DFT results

compound & symmetry & system & functional & mean distance to the nearest neighbour [Å] & distance between the film's outermost nuclei [Å] & shortest distance between two atoms [Å] \\
\hline
Y2CSe & R-3m & (11-20) surface, 5.6 Å film & PBEsol & 2.494 & 4.318 & 2.314 \\